With PBE, we obtain for VMoB₄ (space group Pmmm, No. 47) a near-Fermi-level density of states (DOS, window half-width ≈ 0.4 eV) of 0.448 states/eV per atom.

Calculations on NbMoAl₆ (space group P4/mmm, No. 123) with r2SCAN (remark: doubtful) yield a near-Fermi-level density of states (DOS, window half-width ≈ 0.4 eV) of 0.360 states/eV per atom.

Calculations on a Sb atom occupying a Sn lattice site (SbSn) in Cu₃Sn (space group P6₃/mmc, No. 194) (1 of 6 replaced) with r2SCAN yield a near-Fermi-level density of states (DOS, window half-width ≈ 0.4 eV) of 0.247 states/eV per atom.

With revTPSS, we obtain for a W atom occupying a Fe lattice site (WFe) in Li₂FeTe₂ (space group P4̄m2, No. 115) (25% W doping) (remark: not the ground state) a near-Fermi-level density of states (DOS, window half-width ≈ 0.4 eV) of 0.465 states/eV per atom, a spin polarization ratio near the Fermi energy of -92.30 %, a net spin magnetic moment per cell of 8 μ_B and a maximum local spin moment of 3.218 μ_B.